Calculated properties

Q: What does rev-vdW-DF2 give for the reaction SiH3N(CH3)2* → N(CH3)2* + SiH3* on Si-terminated Mo3Si(110) precovered with 3.0 CO per nm² (1.35 nm² cell)?
A: The nitrogen-silicon distance in the activated complex (bond being broken) is 2.35 angstrom, the modulus of the imaginary harmonic frequency of the transition structure on a rigid slab is 322 1/cm, the net Bader charge of the adsorbate at the transition state is -0.47 e and the ΔZPE‡ (forward) is -0.04 eV.

Task: estimate the transition-state theory on HSE06-D3(BJ)//r2SCAN+rVV10 with a CCSD(T) cluster correction result for the reaction SiH2(g) + CH3* → CH2(SiH3)* (insertion in a surface bond) at a surface Si atom on 4H-SiC(11-20) (rest of the surface covered with H) (hydrogen attached to an adjacent carbon atom, in-plane cell area 1.07 nm²) (remark: not checked against measurements).
Answer: lg(r/s⁻¹) per vacant site for reaction from the gas phase at 1100 °C and 1 Torr 0.9, lg(r/s⁻¹) per vacant site for reaction from the gas phase at 1350 °C and 1 Torr 1.4 and lg(r/s⁻¹) per vacant site for reaction from the gas phase at 1600 °C and 1 Torr 1.7

Q: What does DFT (r2SCAN) give for an O atom (bonded to 2 Ga and 1 Zn; to 2 Ga and 2 Zn without the defect; 3.04 Å from the defect) at interstitial H (charge +1; as a hydroxyl; nearest metals Ga at 2.2 Å, Zn at 2.3 Å, Zn at 2.3 Å, Zn at 2.7 Å and Zn at 2.8 Å) in amorphous mixed oxide of indium, gallium and zinc in the atomic proportions 1:3:6 (remark: such values missed their lab check; a learned potential made the glass; includes a lasting rearrangement of the glass)?
A: The ¹⁷O quadrupole coupling C_Q (eQV_zz/h) is 4.28 MHz and the asymmetry η_Q of the quadrupole coupling tensor is 0.68.

Task: estimate the B3LYP-D4/C-PCM with 12 explicit outer waters result for [Ta(C2H2O3)(OH)4]- (solvent: water) (octahedral, singlet, ligand bound by 1 alcohol O and 1 carboxyl O; ligand, in any protonation state: glycolate).
Answer: mean Ta–O bond length to the ligand's alcohol group 1.992 angstrom, mean coordination bond length ⟨Ta–O(carboxyl)⟩ 2.156 angstrom, average Ta–O distance to the hydroxo ligands 1.979 angstrom, hydrogen-bond number N_HB (donor: solute, acceptor: outer waters) 4 and number of H-bonds accepted from outer-shell waters 8